1. an O vacancy near the interface of amorphous Al2O3 on amorphous In3GaZn2O8, 6.7 Å into the amorphous In3GaZn2O8 from interface 2, total charge 0, reaction: the O vacancy + H2 → 2 H on its cations: RPBE (remark: one path at one site in one model; an end point may not be fully relaxed; more than one step, with one saddle converged; not checked against measurements) reverse barrier 0.59 eV